Calculated properties

- CoRuP4 (P2/m): DFT (r2SCAN) plasma energy ħω_p 2.19 eV, Fermi velocity v<sub>F</sub> (rms) 3.92 ×10⁵ m/s, ρλ 40.9 ×10⁻¹⁶ Ω m², minimum plasma frequency 1.56 eV, ħω_p (max) 2.91 eV, resistivity scaling figure of merit ρλ for the best axis 23.2 ×10⁻¹⁶ Ω m²
- MgTi<sub>2</sub>Ni<sub>2</sub> (P4/mbm, No. 127): DFT (r2SCAN) number of electrons in occupied 3d states per Ti atom 3.1, occupied Ti 3d band center relative to the Fermi level -1.94 eV, number of electrons in occupied 3d states per Ni atom 8.8, occupied Ni 3d band center relative to the Fermi level -2.46 eV
- La8In (C2/m): DFT (r2SCAN) mean net atomic charge of La from Bader analysis 0.20 e, mean net atomic charge of In from Bader analysis -1.59 e
- La<sub>4</sub>CoGa<sub>12</sub> (Im-3m, No. 229): DFT (r2SCAN) mean Bader basin volume V<sub>Bader</sub> of La 21.5 Å³, mean Bader basin volume V<sub>Bader</sub> of Co 16.2 Å³, mean Bader basin volume V<sub>Bader</sub> of Ga 20.4 Å³
- Mg<sub>2</sub>IrCu (Fm-3m, No. 225): DFT (r2SCAN) imaginary part of the dielectric constant due to interband transitions at 3 eV 8.8, imaginary part of the dielectric constant due to interband transitions at 5 eV 4.9
- MgPdZn<sub>4</sub> (F-43m, No. 216): DFT (r2SCAN) R(450 nm) 63 %, R(550 nm) 61 %, R(633 nm) 58 %, R(650 nm) 57 %
- Co<sub>2</sub>AgSn<sub>4</sub> (R-3m, No. 166): DFT (r2SCAN) single-crystal elastic constant C11 150 GPa, single-crystal elastic constant C12 70.8 GPa, single-crystal elastic constant C13 63.7 GPa, single-crystal elastic constant C33 168 GPa, single-crystal elastic constant C44 44.7 GPa, single-crystal elastic constant C14 -9.0 GPa
- PuRe<sub>2</sub>SiC (Cmcm, No. 63): DFT (r2SCAN) atomic volume 15.7 Å³ per atom
- Mn3GeN (Cmcm): DFT (r2SCAN) g(E<sub>F</sub>) 0.35 per eV per atom
- C<sub>12</sub>H<sub>12</sub>N<sub>2</sub>O<sub>3</sub>S (P-1, No. 2): r2SCAN+rVV10 number of electrons in occupied 2p states per C atom 2.8, band center ε_2p − E<sub>VBM</sub> of occupied C states -5.49 eV, number of electrons in occupied 1s states per H atom 0.7, band center ε_1s − E<sub>VBM</sub> of occupied H states -5.89 eV, number of electrons in occupied 2p states per O atom 4.3, band center ε_2p − E<sub>VBM</sub> of occupied O states -4.93 eV
- La<sub>5</sub>ZnSn<sub>2</sub> (I4/mcm, No. 140): DFT (r2SCAN) atomic volume 31.5 Å³ per atom
- FrCrV<sub>2</sub>O<sub>7</sub> (P2/c, No. 13): r2SCAN+U conduction-band effective mass along b 4.2 m0, electron effective mass along c 6.3 m0